Simulation summary

DFT-LDA run on Cu2ZnSnS4 (Pmn21), Ge substituting for Sn, 1 in 4 finished: calculated HOMO-LUMO energy gap ΔEHL = 0.142 eV
r2SCAN meta-GGA run on ScBi3O6 (P21/c), Hf substituting for Bi (6-fold site), 1 in 12 finished: calculated HOMO-LUMO energy gap ΔEHL = 0.961 eV
HISS run on SnCdCu2S2Se2 (Fmm2, orthorhombic) finished: calculated HOMO-LUMO energy gap ΔEHL = 1.488 eV
HSE06 hybrid DFT run on InNH5OF4 (P-1, triclinic), neutral H-site vacancy (V_H) (site 3 of 5), 24-atom cell finished: calculated HOMO-LUMO energy gap ΔEHL = 3.964 eV, net magnetic moment of the simulation cell (spin only) = 1 Bohr magnetons, maximum local spin moment = 0.650 Bohr magnetons